HSE06 run on MgCdHg3S5 (R3m), (11-20) surface, 6.2 Å thick film finished: ionization potential (IP) = 6.27 eV
MS2 run on InGa2As2Sb (Imm2), (100) surface, 8.4 Å thick film finished: ionization potential (IP) = 4.87 eV